Within DFT-LDA, Zr3C2H (space group P-3m1) is found to have a density of 6.68 g/cm³, an energy above competing phases of 60 meV/atom and a states at Fermi level of 0.58 per eV per atom.
Within r²SCAN+rVV10, orthorhombic indium monosulfide (space group No. 58) is found to have a formation energy of -0.7 eV/atom. As measured, it has a formation enthalpy of -138.1 kJ/mol (298.15 K).